r²SCAN run on La-Al compound La5Al (Cmmm, No. 65) finished: resistivity times mean free path along worst axis = 17.7 ×10⁻¹⁶ Ω m²
r²SCAN run on Zr3Rh2Si4 (zirconium rhodium silicide) (C2/m, No. 12) finished: mean interband ε2 from 800 to 2500 nm = 35
r²SCAN run on ordered CdGe0.5Si0.5P2 (I-4, No. 82) finished: bulk modulus = 78 GPa
r²SCAN run on AcBi2BrO4 (P4/mmm, No. 123) finished: mean Bader charge (Bi) = 1.86 e, mean Bader charge (Ac) = 2.29 e, mean Bader charge (O) = -1.32 e, mean Bader charge (Br) = -0.72 e